Computed values

r2SCAN meta-GGA run on B3 Cr1 Mn1 in Cmcm, #63 finished: shear modulus = 202 GPa, Young's modulus = 470 GPa, Poisson ratio = 0.16, density = 5.78 g/cm³, hydrostatic bulk modulus = 230 GPa, universal anisotropy index = 0.15
r2SCAN meta-GGA run on Sc3 Y1 Zn4 in P4/mmm, #123 finished: shear modulus = 45.8 GPa, Young's modulus = 115 GPa, Poisson ratio = 0.25, density = 5.16 g/cm³, hydrostatic bulk modulus = 77.2 GPa, universal anisotropy index = 0.97
r2SCAN meta-GGA run on La1 O12 Sc4 Y3 in Pm, #6 finished: shear modulus = 87.3 GPa, Young's modulus = 225 GPa, Poisson ratio = 0.29, density = 5.15 g/cm³, hydrostatic bulk modulus = 174 GPa, universal anisotropy index = 0.10
r2SCAN meta-GGA run on LaPd4CuIn2 in R-3m finished: shear modulus = 15.2 GPa, Young's modulus = 43.4 GPa, Poisson ratio = 0.43, density = 9.38 g/cm³, hydrostatic bulk modulus = 99.4 GPa, universal anisotropy index = 4.1
r2SCAN meta-GGA run on Ga1 Li1 Pd1 Ti1 in F-43m, #216 finished: shear modulus = 67.4 GPa, Young's modulus = 172 GPa, Poisson ratio = 0.28, density = 6.78 g/cm³, hydrostatic bulk modulus = 128 GPa, universal anisotropy index = 2.2
r2SCAN meta-GGA run on C15 CaIr2 in Fd-3m finished: shear modulus = 73.1 GPa, Young's modulus = 193 GPa, Poisson ratio = 0.32, density = 13.2 g/cm³, hydrostatic bulk modulus = 181 GPa, universal anisotropy index = 0.21
r²SCAN+rVV10 run on As3 In1 Sr3 in Pnma, #62 finished: shear modulus = 26.3 GPa, Young's modulus = 65.3 GPa, Poisson ratio = 0.24, density = 4.89 g/cm³, hydrostatic bulk modulus = 41.7 GPa, universal anisotropy index = 0.21
r2SCAN meta-GGA run on O4 Pt1 Sn1 in Cmmm, #65 finished: shear modulus = 74.6 GPa, Young's modulus = 202 GPa, Poisson ratio = 0.35, density = 9.09 g/cm³, hydrostatic bulk modulus = 223 GPa, universal anisotropy index = 12
r2SCAN meta-GGA run on Ca4 Rh3 in C2/c, #15 finished: shear modulus = 21.4 GPa, Young's modulus = 55.7 GPa, Poisson ratio = 0.30, density = 4.55 g/cm³, hydrostatic bulk modulus = 45.5 GPa, universal anisotropy index = 0.60
r2SCAN meta-GGA run on B2 Gd1 Ir2 in Fddd, #70 finished: shear modulus = 52.1 GPa, Young's modulus = 144 GPa, Poisson ratio = 0.38, density = 12.7 g/cm³, hydrostatic bulk modulus = 207 GPa, universal anisotropy index = 3.4
r²SCAN+U run on Ca2 Ge1 Mn1 O6 in P2₁/c, #14 finished: shear modulus = 112 GPa, Young's modulus = 283 GPa, Poisson ratio = 0.26, density = 4.87 g/cm³, hydrostatic bulk modulus = 194 GPa, universal anisotropy index = 0.09
r2SCAN meta-GGA run on Al4 Hf1 Sc1 in F-43m, #216 finished: shear modulus = 96.7 GPa, Young's modulus = 225 GPa, Poisson ratio = 0.16, density = 5.25 g/cm³, hydrostatic bulk modulus = 112 GPa, universal anisotropy index = 0.02